Computed values

| crystal | symmetry | case | theory | remark | result | experiment |
|---|---|---|---|---|---|---|
| ordered In<sub>0.5</sub>Ga<sub>1.5</sub>PBi | Pm, #6 | - | PET-OMat-S (machine-learned potential) | - | energy of formation -0.05 eV per atom | - |
| Al<sub>2</sub>ZnCu<sub>3</sub> | P4/mmm, #123 | - | PBEsol | - | density of states within about 0.2 eV of the Fermi level 0.211 states/eV per atom; Drude plasma energy (mean over directions) 7.037 eV; Drude plasma energy (in the basal plane) 7.359 eV; Drude plasma energy (along c) 6.343 eV; resistivity times mean free path, ρλ (mean over directions) 11.08 10⁻¹⁶ Ω m²; resistivity times mean free path, ρλ (in the basal plane) 10.10 10⁻¹⁶ Ω m² | - |
| ZnSr<sub>2</sub>Te<sub>2</sub>F<sub>2</sub> | P-4m2, #115 | (100) biaxial strain, ε = +3.6% | LDA | - | energy relative to the unstrained cell 18.84 meV/atom; mean in-plane stress, positive in tension 3.531 GPa | - |
| AlInScN<sub>3</sub> | P3m1, #156 | (0001) biaxial strain, ε = -1% | r2SCAN | - | volume 10.6 Å³ per atom | - |
| Cu<sub>4</sub>PtAg | F-43m, #216 | - | PBEsol | - | bulk modulus 174 GPa | - |
| AlHf<sub>5</sub>C<sub>2</sub> | P-6m2, #187 | - | PBEsol | - | elastic constant C33 265.2 GPa; elastic constant C44 90.04 GPa; Poisson's ratio (Hill average) 0.226; longitudinal speed of sound in a polycrystal 4.807 km/s; transverse speed of sound in a polycrystal 2.859 km/s; elastic Debye temperature 367.9 K | - |
| Sn2Pb2S2TeSe | Pm | - | LDA | without LO-TO splitting | top optical phonon 252 cm⁻¹ | - |
| BiAuF<sub>4</sub> | I4<sub>1</sub>/amd, #141 | - | r2SCAN | without LO-TO splitting | top optical phonon 407 cm⁻¹ | - |
| SnAu<sub>2</sub>MgTe<sub>4</sub> | I-4, #82 | - | PBEsol | - | lowest optical phonon at the zone centre (negative if imaginary) 19.59 cm⁻¹; mean lattice thermal conductivity at 300 K 0.357 W/(m K); lattice thermal conductivity across the c axis at 300 K 0.369 W/(m K); lattice thermal conductivity along the c axis at 300 K 0.334 W/(m K); mean lattice thermal conductivity at 300 K with a single isotope of each element 0.357 W/(m K) | - |
| Sc4InN2S | P-6m2 | - | PBEsol | doubtful | resistivity at 300 K 23.8 μΩ cm | - |
| In<sub>4</sub>BN<sub>4</sub>Sb | R3m, #160 | under 3 GPa | r2SCAN | - | density 6.697 g/cm³; mean distance to the nearest neighbour 2.086 Å; mean distance from the N site to its 4 nearest neighbours 2.074 Å | - |
| ordered Cs<sub>2</sub>CaTe<sub>1.5</sub>S<sub>0.5</sub> | Cm, #8 | +4.5% shear, axes [001] and [010] | PBEsol | - | lowest optical phonon at the zone centre (negative if imaginary) 25.58 cm⁻¹; mean electronic relative permittivity 3.995; long-wavelength refractive index (mean over directions) 1.999 | - |
| r-BN | R3m | +1.5% biaxial strain in the (0001) plane | r2SCAN+rVV10 | - | energy relative to the unstrained cell 13.15 meV/atom; mean in-plane stress, positive in tension 15.92 GPa | - |
| CaSF<sub>6</sub> | C2, #5 | - | PET-MAD-S 1.6+D3(BJ) (machine-learned potential) | doubtful: it relaxed to a cell whose proportions differ from the given one's by over 8%; without LO-TO splitting | top optical phonon 822 cm⁻¹ | - |
| stannite-type SnZnCu<sub>2</sub>S<sub>4</sub> | - | uniaxial ε_[100] = +3%, ε<sub>⊥</sub> = 0 | r2SCAN0 | - | theoretical band gap 1.89 eV | - |
| MgSrBa<sub>2</sub>S<sub>4</sub> | P2/m, #10 | - | MACE-MPA-0 (machine-learned potential) | - | shear modulus (Hill average) 23.24 GPa; Young's modulus (Hill average) 59.89 GPa; Poisson's ratio (Hill average) 0.288; longitudinal speed of sound in a polycrystal 4.534 km/s; transverse speed of sound in a polycrystal 2.472 km/s; elastic Debye temperature 270.0 K | - |
| B-Ta<sub>2</sub>O<sub>5</sub> | C2/c, #15 | (001) biaxial strain, ε = -0.5% | PBEsol | - | theoretical band gap 3.18 eV | unstrained Ta2O5 (phase not stated): band gap = 3.9 eV |
| ZnCdAl2As2O2 | P21 | - | r2SCAN | - | mean electron mass 0.15 electron masses | - |
| AlLaTe<sub>2</sub> | Pm, #6 | under uniaxial strain of -3.6% in the [001] direction | PBEsol | without LO-TO splitting | top optical phonon 292 cm⁻¹ | - |
| Al<sub>2</sub>CuBa<sub>2</sub> | R-3m, #166 | - | HSE12 | - | density of states within about 0.2 eV of the Fermi level 0.630 states/eV per atom; elastic constant C11 63.65 GPa; elastic constant C12 16.00 GPa; elastic constant C13 1.17 GPa; elastic constant C33 34.54 GPa; elastic constant C44 -4.99 GPa | - |
| CoGe<sub>2</sub>I<sub>6</sub> | C2/m, #12 | - | r2SCAN | - | net moment 0.33 μB per atom | - |
| ZnCd<sub>5</sub>S<sub>5</sub>Te | Cm, #8 | - | PET-OMat-S (machine-learned potential) | - | lowest optical phonon at the zone centre (negative if imaginary) -66.65 cm⁻¹ | - |
| BiScRa<sub>2</sub>O<sub>6</sub> | Fm-3m, #225 | - | PBEsol | - | lowest optical phonon at the zone centre (negative if imaginary) 88.45 cm⁻¹; mean electronic relative permittivity 5.358; long-wavelength refractive index (mean over directions) 2.315; birefringence (extraordinary less ordinary index) 0.000 | - |
| Sr2CdSb2 | Cmc21 | - | PBEsol | - | highest zone-centre vibration of the computed cell 154.1 cm⁻¹ | - |